formula & space group & system & functional & remark & result \\
\hline
TlPbBr$_3$ & Cmcm, #63 & (100) facet, t$_{film}$ = 8.7 Å & DFT-HSE06 & - & electron affinity 2.85 eV \\
CaLaAuZn & F-43m, #216 & - & DFT-HSE06 & doubtful: it includes the strain energy of another functional's geometry & formation energy -0.55 eV per atom \\
CsAlH$_2$ & Cmcm, #63 & (100) facet, t$_{film}$ = 11.9 Å & vdW-DF3-opt2 & - & ionization potential 2.41 eV \\
ZrTiAs & - & thin (100)-oriented layer, about 8 Å thick, with tantalum in place of the outermost titanium & DFT-HSE06 & - & work function 3.87 eV \\
HfSn$_2$SiO$_8$ & I-4m2, #119 & silicon-site aluminum, 1 of 4 replaced & r2SCAN-L & - & net spin moment of the cell 1 μB; largest spin moment on one atom 0.139 μB \\
TaW3Mo4 & Pmmm & V substituting for Mo (next to 8 W), 1 in 16 & r2SCAN+SOC & doubtful: it includes the strain energy of another functional's geometry & substitution energy -0.25 eV \\
nickel germanide & P6/mmm, #191 & (10-10) facet, t$_{film}$ = 14.3 Å & DFT-r2SCAN & - & work function 4.67 eV \\
barium metatantalate & C2/m, #12 & (010) facet, t$_{film}$ = 7.8 Å & SG4 & - & ionization potential 5.99 eV \\
TiRh$_4$Al$_3$ & P4/mmm, #123 & neutral antisite titanium on the aluminum sublattice (site 2 of 3), relative to the pure elements, supercell of 32 atoms & DFT-PBEsol & - & formation energy 0.97 eV \\
Pt$_9$CuZn$_2$ & P4/mmm, #123 & - & rev-vdW-DF2 & - & density of states within about 0.4 eV of the Fermi level 0.771 states/eV per atom \\
CaVO$_2$ & C2/m, #12 & vanadium-site titanium, 1 of 8 replaced & DFT (LDA) & doubtful: the moment doesn't fit the electron count, so bands are partly filled on this k-mesh & net spin moment of the cell 1.806 μB; largest spin moment on one atom 2.064 μB \\
rock-salt ZrN & Fm-3m & (001) surface, 9.1 Å film & DFT-r2SCAN & - & density of states within about 0.2 eV of the Fermi level 0.420 states/eV per atom \\
Sr6RhSb2 & P-62m & (10-10) surface, 22.5 Å film & DFT-PBEsol & - & surface energy 0.47 J/m² \\
Pb$_2$Ti$_4$O$_9$ClF & Cm, #8 & - & SevenNet-0 (machine-learned potential) & - & formation energy -2.61 eV per atom \\
Hf$_5$C$_4$N & Immm, #71 & (010) facet, t$_{film}$ = 9.2 Å & DFT-HSE06 & - & density of states within about 0.2 eV of the Fermi level 0.150 states/eV per atom \\
BeTl$_2$GeTe$_4$ & I-42m, #121 & (001) facet, t$_{film}$ = 6.5 Å & DFT-HSE06 & - & mean distance to the nearest neighbour 2.752 Å; distance between the film's outermost nuclei 6.507 Å; shortest distance between two atoms 2.403 Å \\